Calculated properties

## monoclinic ZrO2 (space group P21/c), Ga on Zr's site next to a vacancy of O, charge -2, spin 1/2, on the O site with 3 Zr at a mean 2.09 Å, about C1 symmetry, nucleus: Zr with 7 O at 2.09 to 2.27 Å, 3.36 Å from the atom with the most spin
HSE06 results
remark: hardly checked against measurements for such a metal; much of the isotropic part may be the PAW potential's error; the isotropic part is numerically unsure by about 3 MHz; the orbital term is left out, and may be large; the isotropic part lacks core polarization
principal ⁹¹Zr hyperfine value (smallest in size): 10.1 MHz
principal ⁹¹Zr hyperfine value (middle in size): 18.3 MHz
principal ⁹¹Zr hyperfine value (largest in size): 20.8 MHz

## zircon (ZrSiO4), nearest-neighbor Y_Zr–Y_Zr pair, charge -1, spin 1/2, about Cs symmetry, nucleus: Zr with 8 O at 2.12 to 2.30 Å, 4.1 Å from the atom with the most spin
HSE06 results
remark: the isotropic part is numerically unsure by about 3 MHz; the isotropic part lacks core polarization
principal ⁹¹Zr hyperfine value (smallest in size): 1.02 MHz
principal ⁹¹Zr hyperfine value (middle in size): 1.62 MHz
principal ⁹¹Zr hyperfine value (largest in size): 1.88 MHz